DFT results

orthorhombic CdZn2Te3 (space group Cmc2_1, no. 36), As_Te center (next to 1 Cd and 3 Zn), sublattice concentration 1/18
functional: DFT (PBEsol)
calculated largest gap near EF: 1.007 eV
calculated gap between the highest occupied and lowest unoccupied levels: 0.000 eV

tetragonal MgAg2SnSe4 (space group I-4, no. 82), Bi_Sn center, sublattice concentration 1/4
functional: DFT (PBEsol)
calculated largest gap near EF: 0.263 eV
calculated gap between the highest occupied and lowest unoccupied levels: 0.000 eV

orthorhombic Ti2Si3C5 (space group Imm2, no. 44), neutral H_i center, 50 atoms per supercell
functional: HSE06 hybrid DFT
calculated largest gap near EF: 1.484 eV
calculated gap between the highest occupied and lowest unoccupied levels: 0.000 eV

monoclinic Sb3AsSe6 (space group P2_1/m, no. 11), Bi_As center, sublattice concentration 1/4
functional: OFR2
calculated largest gap near EF: 0.218 eV
calculated gap between the highest occupied and lowest unoccupied levels: 0.218 eV

tetragonal AgCuCdSiS4 (space group I-4, no. 82), Au_Cd center, sublattice concentration 1/4
functional: r2SCAN+rVV10
calculated largest gap near EF: 1.152 eV
calculated gap between the highest occupied and lowest unoccupied levels: 0.000 eV

rhombohedral LiAlPb2O6 (space group R3, no. 146), Cd_Li center, sublattice concentration 1/4
functional: HSE06 hybrid DFT
calculated largest gap near EF: 1.499 eV
calculated gap between the highest occupied and lowest unoccupied levels: 0.000 eV

tetragonal bismuth oxyselenide (space group I4/mmm, no. 139)
functional: HSE06 hybrid DFT
calculated largest gap near EF: 1.109 eV
calculated gap between the highest occupied and lowest unoccupied levels: 1.109 eV

cubic CsVF3, neutral H_i center, 30 atoms per supercell
functional: LDA+U
calculated largest gap near EF: 1.667 eV
calculated gap between the highest occupied and lowest unoccupied levels: 1.667 eV

tetragonal zircon BVO (space group I4_1/amd, no. 141), P_V center, doped with 25% phosphorus
functional: HSE06 hybrid DFT
calculated largest gap near EF: 4.114 eV
calculated gap between the highest occupied and lowest unoccupied levels: 4.114 eV

triclinic RaGa2SiSe6 (space group P1, no. 1), neutral V_Se center (site 3 of 6), 30 atoms per supercell
functional: HSE06 hybrid DFT
calculated largest gap near EF: 2.871 eV
calculated gap between the highest occupied and lowest unoccupied levels: 2.871 eV

Cd3Zn4O7 (space group Cm)
functional: r2SCAN meta-GGA
calculated largest gap near EF: 0.491 eV
calculated gap between the highest occupied and lowest unoccupied levels: 0.491 eV

triclinic MgCd2Sn3O6 (space group P1, no. 1), P_O center (next to 2 Cd and 2 Sn), sublattice concentration 1/12
functional: r2SCAN+D3(BJ)
calculated largest gap near EF: 0.860 eV
calculated gap between the highest occupied and lowest unoccupied levels: 0.487 eV